DFT results

| crystal | space group | theory | remark | ΔE (vs. Cmc21 phase) [meV/atom] |
|---|---|---|---|---|
| silicon phosphide | C2/m | SevenNet-0 (machine-learned potential) | doubtful: it includes the strain energy of another functional's geometry | 0.810 |